When Ca$_3$N$_2$(100) surface (space group C2/m, #12) (12.1 Å film) is calculated with r2SCAN meta-GGA, the surface energy per unit area is 0.93 J m-2.
We ran DFT-LDA on Mg$_2$Y(001) surface (space group I4$_1$/amd, #141) (6.9 Å film) (remark: doubtful: it includes the strain energy of another functional's geometry) and found that its surface energy per unit area is 0.95 J m-2.
We ran r2SCAN meta-GGA on Li$_2$RaSiS$_4$(100) surface (space group I$\bar{4}$2m, #121) (16.5 Å film) and found that its surface energy per unit area is 0.49 J m-2.
When HfAuCuIn(110) surface (space group F$\bar{4}$3m, #216) (6.9 Å film) is calculated with DFT (PBEsol), the surface energy per unit area is 1.42 J m-2.
We ran DFT (PBEsol) on the (010) surface of AuCuNi3Sn2 (space group Cm) (3.9 Å film) and found that its surface energy per unit area is 1.24 J m-2.
We ran r2SCAN+D4 on Mg$_2$Au$_3$Ag$_3$(010) surface (space group Immm, #71) (9.6 Å film) and found that its surface energy per unit area is 0.98 J m-2.
We ran HSE12s on YIrSi$_3$(100) surface (space group I4mm, #107) (8.3 Å film) (remark: doubtful: it includes the strain energy of another functional's geometry) and found that its surface energy per unit area is 1.39 J m-2.
When BaCoTaO$_5$(110) surface (space group C2/c, #15) (10.6 Å film) is calculated with DFT (PBEsol), the surface energy per unit area is 0.64 J m-2.
We ran DFT-LDA on Na$_2$ZnSiSe$_4$(100) surface (space group I$\bar{4}$, #82) (6.7 Å film) (remark: doubtful: it includes the strain energy of another functional's geometry) and found that its surface energy per unit area is 0.38 J m-2.
We ran HISS on Ta$_8$V(110) surface (space group I4/mmm, #139) (13.8 Å film) (remark: doubtful: it includes the strain energy of another functional's geometry) and found that its surface energy per unit area is 2.70 J m-2.
When perovskite BiInO$_3$(100) surface (space group Pna2$_1$, #33) (11.9 Å film) is calculated with DFT (PBEsol), the surface energy per unit area is 0.85 J m-2.
We ran optB88-vdW on MgHfNi$_2$Bi$_2$(110) surface (space group I$\bar{4}$2d, #122) (4.4 Å film) (remark: doubtful: it includes the strain energy of another functional's geometry) and found that its surface energy per unit area is 1.15 J m-2.
When CaAuZn$_2$(001) surface (space group Cmcm, #63) (10.2 Å film) is calculated with r2SCAN meta-GGA, the surface energy per unit area is 0.98 J m-2.
We ran DFT (PBEsol) on TaSn$_2$(010) surface (space group Fddd, #70) (9.8 Å film) and found that its surface energy per unit area is 1.40 J m-2.
When Ba$_3$Zn$_2$Ge$_4$(001) surface (space group C2/m, #12) (8.9 Å film) is calculated with HSE06 hybrid DFT (remark: doubtful: it includes the strain energy of another functional's geometry), the surface energy per unit area is 0.73 J m-2.
We ran TM on UAsS(001) surface (space group P4/nmm, #129) (7.9 Å film) (remark: doubtful: it includes the strain energy of another functional's geometry) and found that its surface energy per unit area is 0.67 J m-2.